Calculated properties

A neutral missing phosphorus atom (site 1 of 6) in trigonal In₅AlP₆ (P3m1) (36-atom cell) was studied in PBE, where its mean outward shift of the defect site's first shell of neighbours equals -0.270 Å and its largest shift of a host atom equals 0.297 Å.

A neutral P vacancy (next to 4 Al) in GaAl3N2P2 (Pm) (32-atom cell) was studied in PBE, where its mean outward shift of the defect site's first shell of neighbours equals -0.095 Å and its largest shift of a host atom equals 0.332 Å.

A neutral missing palladium atom in vacancy-ordered double perovskite Cs₂PdI₆ (36-atom cell) was studied in PBEsol, where its mean outward shift of the defect site's first shell of neighbours equals 0.380 Å and its largest shift of a host atom equals 0.380 Å.

A neutral S vacancy in WMoS2Se2 (P-6m2) (24-atom cell) was studied in PBE+D3(BJ), where its mean outward shift of the defect site's first shell of neighbours equals -0.039 Å and its largest shift of a host atom equals 0.044 Å.

Within PBE, a neutral missing hafnium atom (6-fold site) in tetragonal Hf₃Ge₂ (P4/mbm) (30-atom cell) is found to have a mean outward shift of the defect site's first shell of neighbours of -0.073 Å and a largest shift of a host atom of 0.157 Å.

A neutral Sn vacancy in SnBiSbSe4 (R3m) (28-atom cell) was studied in rev-vdW-DF2, where its mean outward shift of the defect site's first shell of neighbours equals -0.099 Å and its largest shift of a host atom equals 0.152 Å.

Within PBEsol, a neutral missing cadmium atom in zinc-blende CdS (F4̄3m) (32-atom cell) is found to have a mean outward shift of the defect site's first shell of neighbours of -0.138 Å and a largest shift of a host atom of 0.138 Å.

Within PBEsol, a neutral tin-on-silicon antisite defect (site 6 of 6) in monoclinic Sn₂Si₃ (Cm) (30-atom cell) is found to have a mean outward shift of the defect site's first shell of neighbours of 0.171 Å and a largest shift of a host atom of 0.175 Å.

A neutral missing chlorine atom (site 2 of 2) in rhombohedral CsRbO₆Cl₂ (R3m) (30-atom cell) was studied in PBE, where its mean outward shift of the defect site's first shell of neighbours equals -0.481 Å and its largest shift of a host atom equals 1.582 Å.

A neutral missing lithium atom (next to 3 Bi and 9 Li) in rhombohedral Li₅Bi (R32) (24-atom cell) was studied in PBE, where its mean outward shift of the defect site's first shell of neighbours equals -0.035 Å and its largest shift of a host atom equals 0.091 Å.

A neutral K vacancy in K2CaC2O6 (C2/m) (33-atom cell) was studied in r2SCAN, where its mean outward shift of the defect site's first shell of neighbours equals 0.128 Å and its largest shift of a host atom equals 0.284 Å.

A neutral O vacancy (site 2 of 2) in GaAl3O6 (R3) (40-atom cell) was studied in PBEsol, where its mean outward shift of the defect site's first shell of neighbours equals -0.032 Å and its largest shift of a host atom equals 0.151 Å.